Computed values

Calculations on one impact of a neutral 35 eV Ar atom on clean Si(100)-p(2×2) asymmetric-dimer surface after addition of 13.5 F/nm² (0° incidence, aim 0.1 Å from the highest Si atom, line of flight 1.30 Å from F at +0.8 Å and 1.50 Å from F at +0.6 Å relative to the top, T_slab = 0 K, at the peak of the force on the projectile) with PBEsol on r2SCAN geometries (remark: not checked against measurements; one trajectory, not a mean) yield an E_pot − E_pot(slab at rest, projectile at ∞) of 17.35 eV.
Calculations on the elementary step Al(CH₃CH(CH₂)CH₃)2(CH₂CHCH₂)(ads) → Al(CH₃CH(CH₂)CH₃)(CH₂CHCH₂)(ads) + CH₃CH(CH₂)CH₃(ads) on the Al termination of Ni₂Al₃(101̄1) with rev-vdW-DF2 (remark: this method missed its lab check; the barrier may be too low, as DFT didn't follow the whole path) yield an activation energy from the adsorbed reactant of 0.33 eV and an energy of the activated complex relative to the reactant in the gas phase of -2.11 eV.
Calculations on the band of the bend of CH bonded to two C and Ru (mixed with the C-C stretch of CH bonded to two C and Ru; bend of CH bonded to two C and two Ru; the 3rd highest in wavenumber of 6 such; 2 modes per cell) at the reacting site before the step C5H5* → C5H4* + H* (earlier: Cp is adsorbed alone) on pristine Ru(0001) slab (cell area 1.0 nm²) with r2SCAN+rVV10 yield a share of the assigned vibration in the band of 59 %.
Calculations on decomposition of adsorbed Rh(CH₂CHCH₂)(CO)₂ to adsorbed Rh(CO)₂ and adsorbed CH₂CHCH₂ on Rh(111) with 9.9 preadsorbed H atoms per nm² (surface cell area 1.01 nm²) with r2SCAN+rVV10//rev-vdW-DF2 (remark: the same calculation in rev-vdW-DF2 missed its lab check on clean surfaces' barriers; the barrier may be too high, as the path starts above the reactants' lowest state; the slab's lower magnetic state isn't used) yield an activation energy from the adsorbed reactant of 1.66 eV, an energy of the activated complex relative to the reactant in the gas phase of -1.86 eV and a transition-state energy relative to that on the clean surface, both referenced to the gas phase of 1.42 eV.
Calculations on the product complex of the gas-phase abstraction WH2Cp2 + F → WHCp2 + HF (doublet state) with PW6B95-D3(BJ)//ωB97X-D3(BJ) (remark: not checked against measurements; strong spin-orbit coupling is left out) yield a relative enthalpy at 298 K (vs. separated reactants) of -292.3 kJ mol⁻¹.
With harmonic transition-state theory on RPBE//rev-vdW-DF2, we obtain for the reaction Si2H6* → 2 SiH3* on Ni/Si-terminated NiSi(111) precovered with 1.9 dmap per nm² (1.54 nm² cell, dmap: 1-dimethylamino-2-propoxide) (remark: the layer has a lower arrangement that the search missed) a log10 of the reverse rate constant in s⁻¹ at 300 °C, per site at unit coverages of -1.2 and a decadic logarithm of the reactive sticking coefficient at 300 °C in the absence of blocking by the layer of -14.5.
Calculations on the recoil ejection of F from the surface of amorphous InGaZnO₄ loaded with 3.4 nm⁻² HF, starting from the bare surface (single trajectory, F bonded to 1 surface In atom and 0.90 Å lower than the highest atom, given 6.529 eV of kinetic energy along the outward normal, 1.16 nm² supercell, T = 0 K) with r2SCAN molecular dynamics (remark: the fragment may still share charge with the slab where its flight was stopped; a learned potential made the glass) yield a PE gain (t = 6.73 fs) of 0.66 eV, a PE gain (t = 14.03 fs) of 1.75 eV, a PE gain (t = 20.78 fs) of 2.52 eV, a PE gain (t = 29.66 fs) of 3.22 eV, a PE gain (t = 40.16 fs) of 3.71 eV and a PE gain (t = 50.66 fs) of 3.94 eV.
Calculations on gaseous ZnO (name: zinc monoxide) with binary-encounter-Bethe (BEB) theory on G0W0 levels//ωB97X-D3(BJ) (remark: not checked against measurements; spin-contaminated) yield a σ_ion (total, electron impact, 70 eV) of 4.92 Å², a σ_ion (total, electron impact, 100 eV) of 5.02 Å², a σ_ion (total, electron impact, 200 eV) of 4.49 Å², a σ_ion (total, electron impact, 500 eV) of 3.07 Å² and a σ_ion (total, electron impact, 1000 eV) of 2.02 Å².
Calculations on interstitial Mn in diamond-cubic Ge [Fd-3m] (at the measured lattice, charge +2, spin 5/2, about Td symmetry, nucleus: Ge with 4 Ge at 2.45 to 2.53 Å and 1 Mn at 2.88 Å, 2.88 Å from the atom with the most spin, mean of 6 alike) with PBEsol on HSE06 geometries (remark: the isotropic part lacks core polarization) yield an isotropic hyperfine coupling A_iso of the ⁷³Ge nucleus of -2.39 MHz and a ⁷³Ge axial hyperfine parameter b (defined by A∥ = a + 2b) of -0.52 MHz.
With one-shot HSE06 on r2SCAN+rVV10 orbitals and geometries, we obtain for a free-standing (001) film of 3 cation layers cut from polar orthorhombic (Pca21) Hf0.5Zr0.5O2 (polar axis c, Hf and Zr in alternate planes, 1×2 cell, with 1 × (O²⁻ added on the positive face and O²⁻ taken off on the negative face) per 53 Å² cell) (remark: not checked against measurements; it may have no barrier to the lower form; only metastable; the k-mesh can miss a band edge) a bulk-based EA of the positively polarized surface of 3.43 eV and an electron affinity from the bulk CBM at the negative polar surface of 2.67 eV.
Calculations on an O vacancy with added H near the interface of amorphous La2O3 on amorphous SiO2 (0.5 Å into the amorphous La2O3 from interface 1) with r2SCAN meta-GGA (remark: one site in one model; a metastable level in HSE06; includes a wider rearrangement of the stack; the same calculation in HSE06 missed its lab check) yield a 0/-1 trap level above the valence band edge of amorphous La₂O₃ of 2.46 eV.
Calculations on Sc,Cl-codoped t-ZrO₂ (P42/nmc) with 6.25% Sc on the cation sublattice and 3.12% Cl on the anion sublattice (unstressed, disorder represented by a single Zr₃₀Sc₂O₆₂Cl₂ quasirandom cell) with DFT (PBEsol) (remark: not checked against measurements; the tetragonal cell is distorted, and is tetragonal only on average) yield a mean electronic dielectric constant of 5.54.
With r2SCAN+rVV10//rev-vdW-DF2, we obtain for the reaction Al(CH3CH(CH2)CH3)3Cl* → Al(CH3CH(CH2)CH3)3* + Cl* on Al/Cu-terminated θ-CuAl2(101) (remark: the same calculation in rev-vdW-DF2 missed its lab check) an activation energy from the adsorbed reactant of 0.74 eV.
With optB86b-vdW, we obtain for a bilayer of H-WSeTe (Se-W-Te from the bottom) in AbA BaB stacking (anion positions in capital letters, lowest atomic plane first) (remark: not checked against measurements) a calculated bandgap energy of 0.84 eV.
Calculations on CH₃CHCH₂ on Al/Ru-terminated RuAl(110) with r2SCAN+rVV10//rev-vdW-DF2 (remark: the same calculation in rev-vdW-DF2 missed its lab check on binding energies; the slab's lower magnetic state isn't used) yield a Gibbs free energy change on adsorption (harmonic) at 200 °C and 10 Pa of -0.27 eV, a Gibbs free energy change on adsorption (harmonic) at 300 °C and 10 Pa of -0.01 eV and a Gibbs free energy change on adsorption (harmonic) at 400 °C and 10 Pa of 0.26 eV.
Calculations on Ni diffusion via vacancies in RuTi [#221] (occupying the Ru lattice site, associated with a missing Ru atom) with RPBE on r2SCAN geometries (remark: not checked against measurements) yield an impurity–vacancy binding energy (positive if attractive) of 0.09 eV.
With r2SCAN+rVV10, we obtain for the etch step CF4(g) → CF3 (on 1 O) + F (on 1 W) (CF4 breaking its C-F bond) on bare monoclinic WO3(001) (1.08 nm² cell) a net Bader charge on the reacting W atom at the saddle point of 3.22 e, a net Bader charge on the reacting O atom at the saddle point of -0.91 e, a net Bader charge on the reacting C atom at the saddle point of 2.67 e and a net Bader charge on the reacting F atom at the saddle point of -0.71 e.
Calculations on the reaction B-C + HBr → B-Br + H-C of one molecule with one B-C bond in amorphous SiBCN with 8% H (modelled as Si28B24N54C8H10) (at one 1.61 Å bond picked for a low transition state and for a low product, with the attacked B bonded to 2 N and 1 C, and the leaving C to 4 B at angles of 109°, 111° and 118° to the bond) with r2SCAN+rVV10 (remark: the glass is a bond-switching model; this glass's gap and easiest reactions may be those of defects) yield a zero-point contribution to the precursor-state energy (referenced to the gas-phase molecule and pristine glass) of 0.04 eV, a zero-point energy correction to the transition-state energy relative to the free gas and the empty glass of -0.04 eV and a ΔE_ZPE for the reaction (starting from the free gas and the empty glass) of 0.18 eV.
Calculations on the gas-phase reaction B(CH₃)₃ + CH₃SH → B(CH₃)₂(SCH₃) + CH₄ with PBE0-D3(BJ)//ωB97X-D3(BJ) (remark: the same calculation in ωB97M-V missed its lab check on activation energies) yield an activation enthalpy ΔH‡ at 298 K for the singlet pathway from isolated reactants of 65.2 kJ mol⁻¹.
With r2SCAN on HSE06 geometries, we obtain for an Al atom occupying a Zr lattice site neighboring a N atom occupying an O lattice site in monoclinic zirconium(IV) oxide (charge +1, spin 1/2, on the O site with 3 Zr at a mean 2.09 Å, about C1 symmetry, nucleus: Zr with 6 O at 2.03 to 2.30 Å and 1 N at 2.24 Å, 2.24 Å from the atom with the most spin) (remark: this charge is never the stable one; the isotropic part lacks core polarization; in a test radical the isotropic part was over 25% off the all-electron value) a Zr-91 spin-dipolar hyperfine constant A_dip (A∥ = A_iso + 2A_dip) of 0.63 MHz.
With r2SCAN meta-GGA, we obtain for an O atom (bonded to 1 In and 2 Ga; 2.68 Å from the defect) at an O vacancy (charge +2; the missing O was bonded to 2 In and 1 Ga; nearest metals In at 2.1 Å, In at 2.4 Å, Ga at 2.8 Å, Ga at 3.1 Å and Zn at 3.3 Å) in amorphous In-Ga-Zn oxide (In:Ga:Zn = 2:3:1) (remark: such values missed their lab check; a learned potential made the glass; includes a lasting rearrangement of the glass) a C_Q(¹⁷O) of 6.54 MHz and an asymmetry parameter of the nuclear quadrupole interaction of 0.12.
With PBEsol ΔSCF on r2SCAN+rVV10 geometries, we obtain for a C atom (bonded to 3 H and O; one of 3 alike) of intact adsorbed Si(nPr)(OMe)3 on hydroxylated anatase TiO2(001), with 4.7 terminal OH per nm² (coverage 0.78 per nm²) (remark: not checked against measurements; the real surface's full reconstruction is left out) a core-level C 1s binding-energy shift (relative to C bonded to 3 H and O in gaseous Si(nPr)(OMe)3, a mean over 3 such atoms) of -0.26 eV.
With RPBE//r2SCAN+rVV10, we obtain for the reaction O-H* + Hf(NEtMe)4 → O-Hf(NEtMe)3* + HNEtMe (first ligand exchange) on hydroxylated monoclinic HfO2(-111), with 2.3 terminal OH, 2.3 bridging OH and 2.3 H2O per nm² (1.31 nm² cell) (remark: r2SCAN+rVV10 missed its lab check on barriers; other bonds change too) an activation energy from the adsorbed state of 0.25 eV.
Calculations on a Pd atom occupying a Ga lattice site in cubic gallium monophosphide (spin-polarized, total moment 3 μB at charge state 0 and 2 μB at charge state -1) with HSE06 hybrid DFT (remark: the spin is unsure) yield a ΔQ in the one-dimensional configuration coordinate diagram (0/-1) of 2.70 amu^½ Å and a maximum displacement of any atom between the q = 0 and q = -1 geometries of 0.14 Å.